DFT-PBEsol run on 2H-tungsten(IV) selenide [P63/mmc, #194], Nb–P complex (Nb_W–P_Se), 2H polytype, at the measured lattice, charge 0, Cs symmetry finished: mean distance from P to 2 W neighbours (for the defect's P) = 2.378 Å